Computed values

Task: estimate the r2SCAN+rVV10 result for B$_2$S$_3$ in P3$_1$21.
Answer: orientationally averaged effective hole mass (harmonic average) 2.263 m_0

Task: estimate the HSE12 result for Zr$_3$TiS$_8$ in P$\bar{4}$3m.
Answer: theoretical lowest direct band-gap energy E$_{dir}$ 1.825 eV

Q: What does r2SCAN meta-GGA give for Al$_4$Si$_2$SeS in P1?
A: The formation enthalpy is -0.36 eV per atom.

Task: estimate the r2SCAN+rVV10 result for Ti$_8$Fe$_6$IrPt in I4/mmm (-3% equibiaxial strain in (110)).
Answer: density of states N(E) averaged over approximately E$_F$ ± 0.4 eV 0.787 states/eV per atom